First-principles data

| Crystal | Symmetry | Functional | Result |
|---|---|---|---|
| Cs3VBr6 | #167 | r2SCAN+U+rVV10 | shear modulus 5.1 GPa; elastic modulus 13.4 GPa; Poisson coefficient 0.30; ρ 3.84 g/cm^3; inverse volume compressibility 8.9 GPa; universal anisotropy index (5G_V/G_R + K_V/K_R − 6) 2.4 |
| Li3AmO4 | I4/mmm | hybrid DFT (HSE06) | calculated lowest direct bandgap 3.16 eV |